Calculated properties

| crystal | symmetry | system | method | remark | result |
|---|---|---|---|---|---|
| Os2Al3 | I4/mmm | Os vacancy | RPBE + dilute-defect thermodynamics | not checked against measurements | low-T effective defect formation energy, E_f^eff, for the on-stoichiometry crystal 1.64 eV |
| thermal ALD of Ir on Ir(211) from Ir(CH2CHCH2)(CO)3, then H2O | - | doses: 10 Pa for 2 s then 100 Pa for 10 s, with 5 s purges | a mean-field microkinetic model on rev-vdW-DF2 (worse than guessing on published processes) | this model missed its lab check; every site acts as a step edge in the model; the precursor already loosens a ligand as it lands; the model has no sink for the precursor's carbon, so any that stays limits growth; no growth of Ir, with solid C favoured; that may be false, as this functional puts deposition too far uphill; a gap in growth may be false, as a full layer can jam in the model | net Ir loading per cycle at T = 100 °C 0.00 atoms/nm²; net Ir loading per cycle at T = 200 °C 0.0098 atoms/nm² |
| LaIr2B2C | I4/mmm | r2SCAN structure | r2SCAN | - | mean Fermi velocity v_F 5.96 ×10⁵ m/s |
| tetragonal (P42/nmc) ZrO2 with Y on 12.5% of the cation sites and compensating vacancies on 3.12% of the O sites, with the dopants clustered on neighbouring sites | - | Zr₂₈Y₄O₆₂ cell at its equilibrium lattice parameters | r2SCAN | - | ε_∞ (mean) 4.92 |
| 4H-SiC(0001), with one H on each top Si atom | - | gain peak (mostly the symmetric C-H stretch of CH3 bonded to Si) in the infrared difference spectrum (after less before, reacting groups only, field normal to the surface, 20 cm-1 line width) of the step Si-H* + SiMe3(NMe2) → Si-SiMe3* + HNMe2, 1.0 nm² cell | r2SCAN+rVV10 | not checked against measurements; the product may have lower forms | IR intensity gained per cell (single-line equivalent at equal height) 17 km/mol |
| gaseous Mg(NH2)(NEtMe) | - | name: amido(ethylmethylamido)magnesium | ωB97X-D3(BJ) | - | Hirshfeld atomic charge of Mg 0.65 e; total Hirshfeld charge of the coordinated NH2 group -0.36 e; Hirshfeld charge on the NEtMe ligand -0.29 e |
| CH₃NCH* → CH₃N* + CH* on Mo(110) | - | - | optB88-vdW//rev-vdW-DF2 | not checked against measurements | ΔE of reaction with adsorbates at infinite separation -1.04 eV |
| gaseous IrO2(OH) | - | name: hydroxodioxoiridium | ωB97M-V//ωB97X-D3(BJ) | - | spin multiplicity of the ground state 1 |
| pair of neutral Re and Pb atoms in vacuum | - | lowest-energy electronic solution found, head-on encounter, energy as E_CM | scalar-relativistic CCSD(T) | not checked against measurements; lacks spin-orbit coupling, which matters here; less sure, as one determinant describes the pair poorly | minimum interatomic separation R_min in a collision at 30 eV 1.596 angstrom |
| the gas-phase reaction SnCpMe3 → SnMe3 + Cp | - | - | a collision-limit estimate on r2SCAN-D4//PBE0-D3(BJ) | not checked against measurements | log10 of an upper bound on the high-pressure rate constant in s⁻¹ at 200 °C -5.3; log10 of an upper bound on the high-pressure rate constant in s⁻¹ at 300 °C -1.1; log10 of an upper bound on the high-pressure rate constant in s⁻¹ at 400 °C 1.9 |
| gaseous SOBr | - | name: bromooxosulfur | binary-encounter-Bethe (BEB) theory on Hartree-Fock orbitals with an ωB97M-V threshold | not checked against measurements | maximum total EI cross section 7.87 Å²; position of the maximum in the electron ionisation cross-section 74 eV |
| isolated slab with 8 metal-atom layers built from bulk P42/nmc Hf₀.₅Zr₀.₅O₂ in the (110) orientation | - | 3.6 × 3.6 × 5.2 Å cell setting, Hf/Zr ordered in alternate layers, 2 O removed per 26 Å² of each surface and 2 F added per atom removed | r2SCAN+rVV10 | the same calculation in HSE06 missed its lab check; it may have no barrier to the lower form; only metastable; the k-mesh can miss a band edge | bulk-based ionization potential (IP) of the surface with higher E_vac 8.27 eV; E_vac − E_VBM(bulk) on the side with the lower vacuum level 8.20 eV |